First-principles data

## initially bare amorphous HfO2 surface at an adsorbed HBr coverage of 2.5 nm⁻², cell area 1.20 nm²
r²SCAN+rVV10 results
remark: a rebuilt layer, which a real surface needn't reach; one patch of a glass that a learned potential made
shift of the vacuum level from the unmodified surface (against the potential deep in the slab): 0.07 eV